Ag2 Fe1 Ge1 S4 [I-42m]
functional: r²SCAN shifted to the HSE06 gap
calculated optical absorption onset relative to Eg: 0.00 eV
direct absorption onset at α = 10 μm⁻¹: 2.72 eV
coefficient of direct absorption for 589 nm light: 0.00 per μm
ideal solar cell efficiency for a 0.5 μm thick absorber with direct absorption only: 18.9 %